First-principles data

We ran DD-PBE0 on a single O$_2$ molecule in an interstitial position in amorphous InGaZnO$_4$ cooled from the melt at 270 K/ps (Fermi level at the bottom of the conduction band, with O$_2$ gas as the reference state) (remark: a learned potential made the glass; not checked against measurements, and a related check on crystals missed; without dispersion) and found that its standard deviation over sites beside voids of the formation energy (charge 0) is 0.38 eV, its standard deviation over sites beside voids of the formation energy (charge -1) is 0.26 eV and its standard deviation over sites beside voids of the formation energy (charge -2) is 0.37 eV.